Computed values

uncovered (111) face of CoSi2 with a terminal silicon–cobalt–silicon trilayer, surface Si atom (bonded to 3 Co and 3 Si; level with the surface's top heavy atom; one of 9 alike) by r²SCAN ΔSCF on r²SCAN+rVV10 geometries (remark: its lab check passed, but had no case like this) => core-level Si 2p3/2 binding energy (from the Fermi level, calibrated to one measured line) 98.54 eV, core-level Si 2p3/2 binding-energy shift (relative to the substrate's own line) -0.85 eV, initial-state part of the Si 2p3/2 shift (relative to the substrate's own line) -0.51 eV, final-state (screening) part of the Si 2p3/2 shift (relative to the substrate's own line) -0.34 eV